DFT results

Within DFT-LDA, rock-salt Al$_{0.67}$Sc$_{0.33}$N doped with 4.17 at.% La (cation basis) (stress-free, Al$_{30}$Sc$_{16}$La$_2$N$_{48}$ SQS supercell, one configuration) (remark: the same calculation in HSE06 missed its lab check) is found to have a theoretical band gap (counting any defect levels) of 0.88 eV.

the gas-phase reaction TeF → Te + F was studied in a collision-limit estimate on CCSD(T)//PBE0-D3(BJ) (remark: not checked against measurements; spin-orbit coupling is treated only roughly), where its log10 of an upper bound on the high-pressure rate constant in s⁻¹ at 200 °C equals -21.5, its log10 of an upper bound on the high-pressure rate constant in s⁻¹ at 300 °C equals -15.1 and its log10 of an upper bound on the high-pressure rate constant in s⁻¹ at 400 °C equals -10.6.

Within PBE0-D3(BJ)//ωB97X-D3(BJ), the gas-phase DEA reaction IrHF + e⁻ → IrF + H⁻ (remark: not checked against measurements; includes a large, rough spin-orbit shift; a ground state's spin is unsure) is found to have a thermodynamic threshold energy at 0 K of 2.28 eV.

Within r2SCAN meta-GGA, the Σ53 (6-41)[11-2] symmetric tilt grain boundary in fcc Rh (remark: this method missed its lab check) is found to have a grain boundary energy of 1.498 J/m2 and an excess volume per unit interface area of 0.30 angstrom.

Within HSE06 hybrid DFT, wz-AlN with B on 25% of all cation sites, ordered into alternate cation layers along c (fully relaxed Al$_{36}$B$_{12}$N$_{48}$ supercell) (remark: this method missed its lab check) is found to have a theoretical band gap (counting any defect levels) of 4.73 eV.

An O atom (bonded to 3 In and 1 Ga; 2.75 Å from the defect) at an O vacancy (charge 0; the missing O was bonded to 3 In; nearest metals In at 1.8 Å, In at 1.8 Å, In at 2.1 Å, Ga at 3.6 Å and Zn at 3.7 Å) in amorphous phase of In-Ga-Zn-O with 3:1:2 cation stoichiometry was studied in r2SCAN meta-GGA (remark: such values missed their lab check; a learned potential made the glass), where its ¹⁷O QCC (C_Q) equals -2.82 MHz and its electric field gradient asymmetry parameter equals 0.73.

the CsCl-type RuAl Σ3 (111)[1$\bar{1}$0] symmetric tilt boundary with Ti replacing Ru (solute coverage 1.62 atoms/nm²) was studied in PBEsol + Landauer transport (remark: the same calculation in r2SCAN missed its lab check on pure metals' clean boundaries; may not be converged), where its solute-induced increase in specific grain boundary resistance equals 0.29 fΩ m², its areal resistance equals 1.78 fΩ m², its mean electron reflectivity equals 71.1 % and its G/A (Landauer) equals 0.3991 ×10¹⁵ S/m².

Within r2SCAN meta-GGA, a Ga atom (bonded to 4 O; 3.24 Å from the defect) at interstitial H (charge -1; as H on metal; nearest metals In at 1.7 Å, In at 2.0 Å, Ga at 3.2 Å, Ga at 3.5 Å and In at 3.5 Å) in In-Ga-O in the amorphous phase (In:Ga at. ratio 1:1) (remark: not checked against measurements; a learned potential made the glass; usually not the lowest form at this charge; includes a lasting rearrangement of the glass; without the cell's charged background, about 0.2 eV higher per unit of positive charge; with the core hole its sign may differ) is found to have a Ga 1s XPS binding energy shift (initial-state approximation) referenced to the mean of all Ga sites in the defect-free film of -0.13 eV and a change in the atom's initial-state Ga 1s binding energy on introducing the defect of 0.02 eV.

A Zn atom (bonded to 4 O at 1.92 to 1.98 Å) in amorphous phase of In-Ga-Zn-O with 2:1:3 cation stoichiometry (undefected host, quenched structure no. 1) was studied in HSE06 on r2SCAN geometries (remark: such values missed their lab check; a learned potential made the glass), where its zinc-67 quadrupolar coupling C_Q equals 11.8 MHz.

an isolated pair of neutral Sb and Os atoms (lowest electronic state found, head-on collision, by centre-of-mass energy) was studied in scalar-relativistic Hartree-Fock (remark: not checked against measurements), where its closest-approach distance at 1000 eV equals 0.754 angstrom and its closest-approach distance at 3000 eV equals 0.555 angstrom.

Within PBEsol on r2SCAN+rVV10 geometries, the Ag(001)/P4mm-BaTiO$_3$(001)/Ag(001) junction in short circuit (16 cation-containing layers, TiO$_2$/BaO lower/upper terminations, face-centred cubic Ag strained into registry with the film, atomically abrupt, monodomain, after spontaneous down-to-up polarization reversal) (remark: not checked against measurements; carriers spilled into the film in r2SCAN+rVV10, so barriers and fields reflect a pinned band edge, not the interface) is found to have an internal electric field along the film normal (positive along the polarization) of 0.1 MV/cm.

monoclinic (P21/c) Hf$_{0.5}$Zr$_{0.5}$O$_2$ where La and Ce occupy 12.5% and 6.25% of the cation sites and compensating vacancies occupy 3.12% of the O sites (stress-free, Hf$_{13}$Zr$_{13}$La$_4$Ce$_2$O$_{62}$ SQS supercell, one configuration) was studied in HSE06 hybrid DFT (remark: not checked against measurements), where its mean electronic dielectric constant equals 4.37.

Within rev-vdW-DF2, Ti(CH3CH(CH3)O)3 adsorbed on Si/Ti-terminated Ti5Si3(0001) (remark: the program warned about an electronic state) is found to have a Bader charge on the adsorbate (net) of -0.43 e, a ΔΦ$_{ads}$ at an area of 1.44 nm² per adsorbate of -1.17 eV and a top harmonic vibrational frequency of the adsorbed species of 3023 cm-1.

Within r2SCAN meta-GGA, the H$_{\mathrm{i}}$-Se$_{\mathrm{Si}}$ complex in diamond cubic Si (charge +1, C3v symmetry, atom: the defect's H, with 1 Si as neighbours) is found to have an Einstein frequency along the stiffest axis (all other atoms fixed) of 1938 cm-1, a second-highest vibrational wavenumber from the single-atom partial Hessian (all other atoms frozen) of 794 cm-1 and an Einstein-oscillator wavenumber ν̃_E for one atom vibrating along its axis of smallest force constant in an otherwise rigid lattice of 785 cm-1.

the first transition state in the aqueous cleavage of the Ti-N bond of Ti(OH)3-NHTi(OH)3 (a cluster model of the oxidised surface of a nitride of Ti) by HO2⁻ (keeping its O-O bond) (3 further explicit waters, etchant at 1 mol/L, a path on which the metal first binds the new group; at this point: Ti-O forms) was studied in B3LYP-D4/C-PCM, where its internuclear distance of the scissile Ti–N bond to the leaving group equals 2.083 angstrom, its magnitude of the unstable-mode frequency equals 62 cm-1, its forming Ti–O bond distance equals 3.183 angstrom and its angle θ between the incipient bond and the bond to the leaving group (LG) equals 163 deg.

Within r2SCAN molecular dynamics, the oxygen recoil atom in SiO$_2$ (α-quartz type, PKA coordinated by 2 Si, 180-atom supercell, 0 K, recoil direction [0.45 0.55 -1 -0.62], 48° from the direction to a bonded neighbor, impact parameter 0.6 Å with the O atom 4.5 Å ahead) is found to have a maximum displacement of the primary knock-on atom after a recoil of 11.9 eV of 1.86 angstrom, a maximum displacement of the primary knock-on atom after a recoil of 14.3 eV of 2.08 angstrom, a maximum displacement of the primary knock-on atom after a recoil of 17.2 eV of 2.43 angstrom, a maximum displacement of the primary knock-on atom after a recoil of 20.6 eV of 3.53 angstrom, a maximum displacement of the primary knock-on atom after a recoil of 22.6 eV of 5.10 angstrom and a maximum displacement of the primary knock-on atom after a recoil of 24.8 eV of 5.01 angstrom.